Q: What does r2SCAN+rVV10 give for Si substituting for As in Y8ZnAs3Te4 (R-3m) (1 in 6)?
A: The DOS within ~0.4 eV of EF is 0.397 states/eV per atom.

Task: estimate the LDA result for BaPt2Zn4 (P42/mnm).
Answer: DOS within ~0.4 eV of EF 0.296 states/eV per atom

Task: estimate the GGA-PBEsol result for Mo on the Bi site (next to 4 Se and 2 Te) in monoclinic Bi3TeSe3 (P2_1/m, monoclinic) (1 of 12 replaced).
Answer: DOS within ~0.4 eV of EF 0.408 states/eV per atom, spin polarization near the Fermi level 6.39 %, M_tot per cell 2.473 μ_B and maximum local spin moment 1.592 μ_B

Task: estimate the GGA-PBEsol result for Mn substituting for Ni in VRuNiGa (I-4m2) (1 in 8).
Answer: DOS within ~0.4 eV of EF 0.754 states/eV per atom

Q: What does GGA-PBEsol give for Pd substituting for Au (next to 4 Al and 9 Au) in Au7Al5 (C2/m) (1 in 21)?
A: The DOS within ~0.4 eV of EF is 0.257 states/eV per atom.

Task: estimate the HSE06 result for Al on the Sn site in D019 Ti3Sn (1 of 6 replaced).
Answer: DOS within ~0.4 eV of EF 0.712 states/eV per atom

Q: What does GGA-PBEsol give for a neutral C vacancy (site 5 of 5) in Nb3WVC5 (R3m) (40-atom cell)?
A: The DOS within ~0.4 eV of EF is 0.447 states/eV per atom.

Q: What does HSE06 give for Au2CuSn3 (P6322)?
A: The DOS within ~0.4 eV of EF is 0.306 states/eV per atom.

Task: estimate the vdW-DF-cx result for Ag on the Mg site (next to 6 Mg, 4 Sr and 2 Zn) in orthorhombic SrMg4Zn (Pmma, orthorhombic) (1 of 16 replaced).
Answer: DOS within ~0.4 eV of EF 0.499 states/eV per atom

Task: estimate the r2SCAN-L result for neutral vanadium on the Rh site (site 3 of 3) in orthorhombic V3Rh5 (Amm2, orthorhombic) (32-atom supercell).
Answer: DOS within ~0.4 eV of EF 1.083 states/eV per atom

Task: estimate the GGA-PBEsol result for a neutral vacancy on the Cu sublattice (site 5 of 7) in orthorhombic Cu14ZnSn (Amm2, orthorhombic) (48-atom supercell).
Answer: DOS within ~0.4 eV of EF 0.312 states/eV per atom

Q: What does r²SCAN give for tetragonal Sr2CaLaIr (P4/mmm, tetragonal)?
A: The DOS within ~0.4 eV of EF is 0.737 states/eV per atom.

Q: What does HSE06 give for Ca on the Ba site (14-fold site) in rhombohedral Ba3Ag2 (R-3, rhombohedral) (1 of 18 replaced)?
A: The DOS within ~0.4 eV of EF is 0.801 states/eV per atom.

Task: estimate the r2SCAN-L result for orthorhombic In5Ga3 (Fmmm, orthorhombic).
Answer: DOS within ~0.4 eV of EF 0.447 states/eV per atom

Q: What does r²SCAN give for tetragonal VNi12Sb3 (P4/mmm, tetragonal)?
A: The DOS within ~0.4 eV of EF is 0.823 states/eV per atom.

Q: What does BLYP give for Mg on the Na site in tetragonal Na4TcO5 (I4, tetragonal) (1 of 12 replaced) (remark: doubtful: the cells may be in different spin or electronic states, so their differences needn't come from the stated change)?
A: The DOS within ~0.4 eV of EF is 0.465 states/eV per atom.

Q: What does r2SCAN+D3(BJ)-ATM+SOC give for Au on the Pd site (site 2 of 3) in rhombohedral Lu3Pd4 (R-3, rhombohedral) (1 of 16 replaced)?
A: The DOS within ~0.4 eV of EF is 0.467 states/eV per atom.

Q: What does HSE06 give for tetragonal AgCu2TiS4 (I-42m, tetragonal)?
A: The DOS within ~0.4 eV of EF is 0.556 states/eV per atom.

Task: estimate the BEEF-vdW result for orthorhombic Ti3Ir2Si3 (Cmcm, orthorhombic).
Answer: DOS within ~0.4 eV of EF 0.676 states/eV per atom

Task: estimate the GGA-PBEsol result for tetragonal Ag9Al2Sn (P4/mmm, tetragonal).
Answer: DOS within ~0.4 eV of EF 0.292 states/eV per atom

Q: What does LDA give for Mg substituting for Co in Heusler NbCo2Al (Fm-3m) (25% Mg)?
A: The DOS within ~0.4 eV of EF is 0.703 states/eV per atom, the spin polarization near the Fermi level is -13.83 %, the M_tot per cell is 1.295 μ_B and the maximum local spin moment is 0.782 μ_B.

Task: estimate the BEEF-vdW result for a neutral interstitial B atom in orthorhombic Zr6N2O (Pnnm, orthorhombic) (36-atom supercell).
Answer: DOS within ~0.4 eV of EF 0.636 states/eV per atom

Task: estimate the GGA-PBEsol result for Lu on the Sc site in tetragonal Sc2HfRh9 (P4/mmm, tetragonal) (1 of 8 replaced).
Answer: DOS within ~0.4 eV of EF 0.941 states/eV per atom

Task: estimate the r2SCAN+rVV10 result for Pd2Ag7 (P-62m).
Answer: DOS within ~0.4 eV of EF 0.280 states/eV per atom

Q: What does GGA-PBEsol give for a neutral Ba vacancy in Ba2IrCuO6 (I4/m) (30-atom cell) (remark: not the ground state)?
A: The DOS within ~0.4 eV of EF is 0.707 states/eV per atom, the spin polarization near the Fermi level is 1.76 %, the M_tot per cell is 0.600 μ_B and the maximum local spin moment is 0.551 μ_B.

Task: estimate the GGA-PBEsol result for Cu on the Co site in hexagonal Zr5CoSb3 (P6_3/mcm, hexagonal) (1 of 4 replaced).
Answer: DOS within ~0.4 eV of EF 0.690 states/eV per atom

Q: What does r²SCAN give for Zr substituting for Nb in NbGe2 (P3212) (1 in 9)?
A: The DOS within ~0.4 eV of EF is 0.317 states/eV per atom.

Q: What does r2SCAN+rVV10 give for CuNi2Ag3Al2 (Pmm2)?
A: The DOS within ~0.4 eV of EF is 0.407 states/eV per atom.

Task: estimate the HSE06 result for a neutral vacancy on the Mn sublattice in tetragonal BaLa2Mn2O7 (I4/mmm, tetragonal) (24-atom supercell).
Answer: DOS within ~0.4 eV of EF 0.200 states/eV per atom, spin polarization near the Fermi level 36.79 %, M_tot per cell 9 μ_B and maximum local spin moment 2.723 μ_B

Q: What does HISS give for Au4GeBi2 (P21/m)?
A: The DOS within ~0.4 eV of EF is 0.326 states/eV per atom.

Q: What does r²SCAN give for a neutral vacancy on the Au sublattice in monoclinic PdAu (C2/m, monoclinic) (36-atom supercell)?
A: The DOS within ~0.4 eV of EF is 0.930 states/eV per atom.

Q: What does rMS-RPBEl give for a neutral Ti vacancy in TiRuSi (Pnma) (24-atom cell) (remark: doubtful: the average over energy may be far from the value at the Fermi level itself, and can even change the other way)?
A: The DOS within ~0.4 eV of EF is 0.586 states/eV per atom.